{"compound": "low-density a-InGaZnO4 (ρ = 4.75 g/cm³)", "system": "In atom (bonded to 5 O at 2.12 to 2.31 Å), quenched structure 4, no defects", "method": "LAK on r2SCAN geometries", "remark": "such values missed their lab check, which had only other elements; a learned potential made the glass", "¹¹⁵In NQCC (C_Q) [MHz]": -170}